DFT results

La2RhNiB2N2 [P-4m2]
functional: MACE-MPA-0 (machine-learned potential)
Hill shear modulus: 56.51 GPa
E_Hill: 147.2 GPa
elastic stiffness coefficient c11: 188.7 GPa
elastic stiffness coefficient c12: 100.7 GPa
elastic stiffness coefficient c13: 86.12 GPa
elastic stiffness coefficient c33: 193.6 GPa